Calculations on I-42d CuGaSe2(110) on Pnma GdGaO3(001) with r²SCAN+rVV10 yield a work of separation of 1.23 J m⁻², a minimum interfacial distance of 1.91 Å and an interface dipole potential step ΔV of 0.83 eV.
With r²SCAN+rVV10, we obtain for P63/mmc NiSb(10-11) on P4/mmm MnPt(001) a work of separation of 3.27 J m⁻², a minimum interfacial distance of 2.56 Å and a contact potential of -0.71 eV.
With r²SCAN+rVV10, we obtain for Ca2GeO4 (010) on top of CaCN2 (01-12) a work of separation of 0.97 J m⁻², a minimum interfacial distance of 2.23 Å and an interface dipole potential step ΔV of -0.79 eV.
With r²SCAN+rVV10, we obtain for Na2S5 (011) on top of ferroelectric orthorhombic HfO2 (110) a work of separation of 0.73 J m⁻², a minimum interfacial distance of 1.61 Å and an interface dipole potential step ΔV of 0.16 eV.